DFT results

With one-shot HSE06 on r2SCAN+rVV10 orbitals and geometries, we obtain for a free-standing (101) slab of tetragonal (P42/nmc) Hf0.5Zr0.5O2 with 2 cation layers (indexed on a 3.6 × 3.6 × 5.2 Å cell, Hf and Zr in alternate planes, with 4 H2O taken up on each face per 45 Å² cell) (remark: not checked against measurements; sensitive to the arrangement of H; the k-mesh can miss a band edge) an electron affinity (from the bulk band edge, mean of both faces) of 0.64 eV.

With one-shot HSE06 on r2SCAN+rVV10 orbitals and geometries, we obtain for an isolated slab with 8 metal-atom layers built from bulk P21/c ZrO2 in the (011) orientation (with 3 NH3 taken up on each face per 38 Å² cell) (remark: not checked against measurements; sensitive to the arrangement of H; the k-mesh can miss a band edge) an electron affinity (from the bulk band edge, mean of both faces) of -0.15 eV.

With one-shot HSE06 on r2SCAN+rVV10 orbitals and geometries, we obtain for a free-standing (100) film of 12 cation layers cut from polar orthorhombic (Pmn21) HfO2 (indexed on a 3.4 × 5.1 × 3.8 Å cell, bare) (remark: not checked against measurements; the k-mesh can miss a band edge) an electron affinity (from the bulk band edge, mean of both faces) of 0.98 eV.

Calculations on an unsupported (100) thin film of brookite-phase TiO2 with 6 cation layers (indexed on a 9.2 × 5.4 × 5.1 Å cell, at -2% biaxial strain, bare) with one-shot HSE06 on r2SCAN+rVV10 orbitals and geometries (remark: not checked against measurements; one-shot gaps come out too wide in this compound; the k-mesh can miss a band edge) yield an electron affinity (from the bulk band edge, mean of both faces) of 4.33 eV.